MACE-MPA-0 (machine-learned potential) run on Ti5Cd (P-6m2), external pressure of 10 GPa (remark: without LO-TO splitting) finished: top zone-centre optical mode = 230 cm-1
r²SCAN run on Mn2B (I4/mcm), (100) biaxial strain, ε = +2% (remark: without LO-TO splitting) finished: top zone-centre optical mode = 624 cm-1